The Be–Zr complex (Be_Al–Zr_Al) in wurtzite AlN [P6_3mc] (charge +1, spin 1/2, about C1 symmetry, nucleus: Al with 4 N at 1.87 to 1.89 Å, 1.88 Å from the atom with the most spin) was studied in DD-PBE0 on HSE06 geometries (remark: the isotropic part lacks core polarization), where its a_iso(²⁷Al) equals -27.7 MHz and its ²⁷Al dipolar hyperfine coupling b (A∥ = a_iso + 2b) equals 1.14 MHz.
The Hf–Mg complex (Hf_Al–Mg_Al) in theta-Al2O3 (charge -1, spin 1/2, on the Al site with 6 O at a mean 1.93 Å and the Al site with 6 O at a mean 1.93 Å, about C1 symmetry, nucleus: Al with 4 O at 1.75 to 1.80 Å, 3.01 Å from the atom with the most spin) was studied in DD-PBE0 on HSE06 geometries (remark: the isotropic part lacks core polarization), where its a_iso(²⁷Al) equals 11.5 MHz and its ²⁷Al dipolar hyperfine coupling b (A∥ = a_iso + 2b) equals 5.85 MHz.